AlGa$_3$As$_4$ [P3m1], (11$\bar{2}$0)-oriented surface, 4.1 Å film
functional: PBE0@PBE
calculated lowest direct bandgap: 3.240 eV
experiment: Ga0.75Al0.25As (alloy, F-43m): band gap 1.81 eV (film, 300 K, direct, reflectivity)